Computed values

According to r2SCAN meta-GGA, a neutral Ba-on-Na antisite (11-fold site) in Na4BaAs2 (R-3m) (28-atom cell) has a mean outward shift of the defect site's first shell of neighbours of 0.273 Å and a largest shift of a host atom of 0.957 Å.
At the r2SCAN meta-GGA level, the neutral selenium vacancy (site 5 of 6) in Cd$_5$ZnSe$_6$ (P3m1) (periodic cell with 36 atoms) shows a mean outward shift of the defect site's first shell of neighbours of -0.367 Å and a largest shift of a host atom of 0.589 Å.